When tetragonal Ni2Rh2AsP [P4mm] is calculated with r²SCAN-L, the density of states within about 0.4 eV of the Fermi level is 0.260 states/eV per atom.